Task: estimate the LAK + Boltzmann transport with a constant mean free path result for Rh3Hf (No. 221) (r2SCAN structure) (remark: the same calculation in r2SCAN missed its lab check).
Answer: apparent carrier density from the size of the mean Hall coefficient at 295 K 4.69 ×10²² cm⁻³ and Hall mobility at 295 K per nm of mean free path 1.77 cm²/(V s)

Task: estimate the PBEsol + Boltzmann transport with a constant mean free path result for Ga5Pd13 (No. 12) (r2SCAN structure, axes b < c < a) (remark: the same calculation in r2SCAN missed its lab check).
Answer: apparent carrier density from the size of the mean Hall coefficient at 295 K 2.46 ×10²² cm⁻³ and Hall mobility at 295 K per nm of mean free path 1.14 cm²/(V s)

Q: What does PBEsol + Boltzmann transport with a constant mean free path give for KAg2 (P63/mmc) (r2SCAN structure) (remark: the same calculation in r2SCAN missed its lab check)?
A: The apparent carrier density from the size of the mean Hall coefficient at 295 K is 2.99 ×10²² cm⁻³ and the Hall mobility at 295 K per nm of mean free path is 1.03 cm²/(V s).

Q: What does HSE06 + Boltzmann transport with a constant mean free path give for IrSn2 (Fm-3m) (r2SCAN structure) (remark: the same calculation in r2SCAN missed its lab check)?
A: The apparent carrier density from the size of the mean Hall coefficient at 295 K is 1.96 ×10²² cm⁻³ and the Hall mobility at 295 K per nm of mean free path is 2.60 cm²/(V s).

Task: estimate the LAK + Boltzmann transport with a constant mean free path result for LuAu4 (I4/m) (r2SCAN structure) (remark: the same calculation in r2SCAN missed its lab check).
Answer: apparent carrier density from the size of the mean Hall coefficient at 295 K 2.76 ×10²² cm⁻³ and Hall mobility at 295 K per nm of mean free path 1.41 cm²/(V s)

Task: estimate the PBEsol + Boltzmann transport with a constant mean free path result for K3Au5Tl (Imma) (r2SCAN structure, axes a < c < b) (remark: the same calculation in r2SCAN missed its lab check).
Answer: apparent carrier density from the size of the mean Hall coefficient at 295 K 0.421 ×10²² cm⁻³ and Hall mobility at 295 K per nm of mean free path 3.68 cm²/(V s)

Q: What does HSE06 + Boltzmann transport with a constant mean free path give for Pd4Ca4Si3 (No. 15) (r2SCAN structure, axes b < c < a) (remark: the same calculation in r2SCAN missed its lab check)?
A: The apparent carrier density from the size of the mean Hall coefficient at 295 K is 1.77 ×10²² cm⁻³ and the Hall mobility at 295 K per nm of mean free path is 1.13 cm²/(V s).

Task: estimate the r²SCAN + SOC + Boltzmann transport with a constant mean free path result for In6Au4K (No. 187) (r2SCAN structure) (remark: the same calculation in r2SCAN missed its lab check).
Answer: apparent carrier density from the size of the mean Hall coefficient at 295 K 1.73 ×10²² cm⁻³ and Hall mobility at 295 K per nm of mean free path 1.89 cm²/(V s)

Task: estimate the r²SCAN + Boltzmann transport with a constant mean free path result for LaMgAg (P-62m) (r2SCAN structure) (remark: this method missed its lab check).
Answer: apparent carrier density from the size of the mean Hall coefficient at 295 K 3.12 ×10²² cm⁻³ and Hall mobility at 295 K per nm of mean free path 1.22 cm²/(V s)